Simulation summary

Compound, Space group, Case, experiment, Theory, Remark, Result
magnesium cadmium oxide Mg2CdO3, "I4/mmm, No. 139", -, -, HSE06@PBE, -, theoretical widest band gap in the vicinity of the Fermi level 2.664 eV; theoretical electronic gap between occupied and empty levels 2.664 eV
rhombohedral NaNbO3, "R3c, No. 161", -, -, DFT-PBEsol, -, Voigt–Reuss–Hill shear modulus 54.23 GPa; isotropic Young's modulus in the Voigt–Reuss–Hill (VRH) scheme 141.0 GPa; stiffness matrix element C11 213.4 GPa; stiffness matrix element C12 76.03 GPa; stiffness matrix element C13 69.05 GPa; stiffness matrix element C33 201.3 GPa
indium gallium aluminum arsenide InGaAlAs3, "Imm2, No. 44", -, -, rSCAN, -, me* 0.07 m_e
C3Si5, R3m, "(11-20) surface, 6.4 Å film", -, DFT-PBE, -, WF 4.75 eV
Na4MgCdCl8, P2/m, -, -, SevenNet-l3i5 (machine-learned potential), -, mean atomic volume 23.8 Å3/atom
hafnium scandium nitride HfSc3N4, "Pm-3m, No. 221", "C_N center (next to 2 Hf and 4 Sc), 1 in 16", -, DFT-PBE, -, energy of substitution 2.21 eV
cubic AlN, "F-43m, No. 216", -, "AlN (P63mc): formation enthalpy -76.1 kcal/mol (298 K, dissociation pressure)", PET-OMAD-S (machine-learned potential), -, heat of formation -1.47 eV/atom
intermetallic Zr2Fe, "I4/mcm, No. 140", "(101) surface, 6.3 Å film", -, DFT-PBEsol, -, average DOS within approximately ±0.2 eV of the Fermi level 1.330 states/eV per atom
zirconium phosphide ZrP, "Fm-3m, No. 225", -, -, SCAN, "doubtful: the k-mesh, or the interpolation on it, may be too coarse", average DOS within approximately ±0.4 eV of the Fermi level 0.450 states/eV per atom
yttrium gallium oxide YGaO3, "C2/m, No. 12", "(001) surface, 6.0 Å film", -, DFT-PBE, -, valence band maximum below the vacuum level 6.37 eV
CdI2-type HfS2, -, -, -, PET-OMAD-S+D3(BJ) (machine-learned potential), -, mean atomic volume 20.3 Å3/atom
PbSn2SSe2, "P3m1, No. 156", -, -, DFT (LDA), -, stiffness matrix element C44 55.49 GPa; ν (Hill average) 0.253
ScInN2, C2/m, "(100) surface, 13.7 Å film", -, DFT-PBE, -, valence band maximum below the vacuum level 4.16 eV
orthorhombic tridymite (SiO2), "C2221, No. 20", "(110) surface, 13.2 Å film", "bulk SiO2 (amorphous, fused silica): band gap 8.9 eV", HSE06@PBE, -, theoretical E_gap 3.48 eV
Ba2TiMnSb4, I-4m2, "(100) surface, 8.9 Å film", -, DFT-PBE, doubtful, mean NN distance 2.960 Å; distance between the top and bottom atomic planes of the slab 8.429 Å; smallest interatomic separation 2.679 Å
intermetallic AuGa, "Pnma, No. 62", "(010) surface, 7.5 Å film", -, RPBE, doubtful: it includes the strain energy of another functional's geometry, surface energy σ 0.61 J/m2